Calculated properties

- monoclinic ZrO₂ (space group P2₁/c), Ga on the Zr site paired with an O-site vacancy (GaZr–VO): DFT-HSE06 metastable transition level above valence band (+1/0) 4.23 eV, metastable transition level below conduction band (+1/0) 0.98 eV, metastable transition level above valence band (0/-1) 3.25 eV, metastable transition level below conduction band (0/-1) 1.96 eV